Simulation summary

## gas-phase reaction LaCp2Et → LaCp2 + Et
ωB97M-V//PBE0-D3(BJ) results
remark: not checked against measurements
BDE_298: 266.1 kJ mol⁻¹
reaction free energy at 298 K and 1 bar: 221 kJ mol⁻¹
reaction free energy at 500 K and 1 bar: 189 kJ mol⁻¹
reaction free energy at 700 K and 1 bar: 157 kJ mol⁻¹

## gas-phase reaction AlMe2(NEt2) → AlMe2 + NEt2
PBE0-D3(BJ) results
remark: not checked against measurements
BDE_298: 369.5 kJ mol⁻¹
reaction entropy at a temperature of 298 K and a pressure of 1 bar: 185 J/(mol K)

## the gas-phase reaction MoCl5(NiPr2) → MoCl5 + NiPr2
ωB97M(2)//PBE0-D3(BJ) results
remark: not checked against measurements
BDE_298: 131.8 kJ mol⁻¹

## gas-phase reaction GeCl3(hmds) → GeCl3 + hmds, hmds: bis(trimethylsilyl)amido
PBE0-D3(BJ) results
remark: not checked against measurements
BDE_298: 354.2 kJ mol⁻¹
reaction entropy at a temperature of 298 K and a pressure of 1 bar: 225 J/(mol K)

## gas-phase reaction RuI3 → RuI2 + I
r²SCAN-D4//PBE0-D3(BJ) results
remark: not checked against measurements; spin-orbit coupling is treated only roughly
BDE_298: 192.5 kJ mol⁻¹

## gas-phase reaction Zr(NEtMe)(OMe)3 → Zr(OMe)3 + NEtMe
PBE0-D3(BJ) results
remark: not checked against measurements
BDE_298: 340.6 kJ mol⁻¹
reaction entropy at a temperature of 298 K and a pressure of 1 bar: 203 J/(mol K)

## gas-phase reaction WCl5(OtBu) → WCl5 + OtBu
r²SCAN-D4//PBE0-D3(BJ) results
remark: not checked against measurements; spin-orbit coupling is treated only roughly
BDE_298: 293.6 kJ mol⁻¹

## gas-phase reaction Zn(acac)2(C2H4) → Zn(acac)2 + C2H4, acac: acetylacetonato
CCSD(T)//PBE0-D3(BJ) results
remark: not checked against measurements; a ligand is only loosely held
BDE_298: 13.5 kJ mol⁻¹

## gas-phase reaction S(OH) → S + OH
r²SCAN-D4//PBE0-D3(BJ) results
remark: not checked against measurements
BDE_298: 322.9 kJ mol⁻¹

## gas-phase reaction GaH2Br → GaH2 + Br
PBE0-D3(BJ) results
remark: not checked against measurements
BDE_298: 383.6 kJ mol⁻¹
reaction entropy at a temperature of 298 K and a pressure of 1 bar: 124 J/(mol K)

## gas-phase reaction TiCl(OiPr)3 → Ti(OiPr)3 + Cl
ωB97M-V//PBE0-D3(BJ) results
BDE_298: 415.3 kJ mol⁻¹
reaction free energy at 298 K and 1 bar: 368 kJ mol⁻¹
reaction free energy at 500 K and 1 bar: 335 kJ mol⁻¹
reaction free energy at 700 K and 1 bar: 302 kJ mol⁻¹

## gas-phase reaction Ru(chd)(CO)3 → Ru(chd)(CO)2 + CO, chd: 1,3-cyclohexadiene
ωB97M(2)//PBE0-D3(BJ) results
remark: this method missed its lab check
BDE_298: 172.9 kJ mol⁻¹

## gas-phase reaction VCl2 → VCl + Cl
CCSD(T)//PBE0-D3(BJ) results
remark: the program warned about an electronic state; a large T1 diagnostic
BDE_298: 472.5 kJ mol⁻¹

## gas-phase reaction GeCl4(NHMe2) → GeCl4 + HNMe2
ωB97M-V//PBE0-D3(BJ) results
remark: not checked against measurements
BDE_298: 31.8 kJ mol⁻¹
reaction free energy at 298 K and 1 bar: -17 kJ mol⁻¹
reaction free energy at 500 K and 1 bar: -50 kJ mol⁻¹
reaction free energy at 700 K and 1 bar: -83 kJ mol⁻¹

## the gas-phase reaction GeCl2 → GeCl + Cl
ωB97M(2)//PBE0-D3(BJ) results
BDE_298: 395.9 kJ mol⁻¹

## gas-phase reaction Si2Cl6 → Si(SiCl3)Cl2 + Cl
PBE0-D3(BJ) results
BDE_298: 436.8 kJ mol⁻¹
reaction entropy at a temperature of 298 K and a pressure of 1 bar: 158 J/(mol K)

## gas-phase reaction NbCl5(OH2) → NbCl5 + H2O
PBE0-D3(BJ) results
remark: not checked against measurements
BDE_298: 59.0 kJ mol⁻¹
reaction entropy at a temperature of 298 K and a pressure of 1 bar: 127 J/(mol K)

## gas-phase reaction Re(SiH3)(CO)5 → Re(CO)5 + SiH3
PBE0-D3(BJ) results
remark: not checked against measurements
BDE_298: 275.8 kJ mol⁻¹
reaction entropy at a temperature of 298 K and a pressure of 1 bar: 166 J/(mol K)

## the gas-phase reaction ZrF2Cl2 → ZrF2Cl + Cl
r²SCAN-D4//PBE0-D3(BJ) results
remark: not checked against measurements
BDE_298: 491.5 kJ mol⁻¹

## gas-phase reaction AlMeF2 → AlMeF + F
ωB97M(2)//PBE0-D3(BJ) results
remark: not checked against measurements
BDE_298: 656.1 kJ mol⁻¹

## gas-phase reaction P(tBu)Cl2 → PCl2 + tBu
PBE0-D3(BJ) results
BDE_298: 254.0 kJ mol⁻¹
reaction entropy at a temperature of 298 K and a pressure of 1 bar: 203 J/(mol K)

## gas-phase reaction La(NEtMe)3 → La(NEtMe)2 + NEtMe
r²SCAN-D4//PBE0-D3(BJ) results
remark: not checked against measurements
BDE_298: 313.1 kJ mol⁻¹

## gas-phase reaction Bi(vinyl)3 → Bi(vinyl)2 + vinyl
ωB97M-V//PBE0-D3(BJ) results
remark: not checked against measurements
BDE_298: 234.1 kJ mol⁻¹
reaction free energy at 298 K and 1 bar: 179 kJ mol⁻¹
reaction free energy at 500 K and 1 bar: 142 kJ mol⁻¹
reaction free energy at 700 K and 1 bar: 105 kJ mol⁻¹

## the gas-phase reaction Fe(CO)4(NMe3) → Fe(CO)3(NMe3) + CO
PBE0-D3(BJ) results
remark: this method missed its lab check; a ground state's spin is unsure
BDE_298: 111.0 kJ mol⁻¹
reaction entropy at a temperature of 298 K and a pressure of 1 bar: 194 J/(mol K)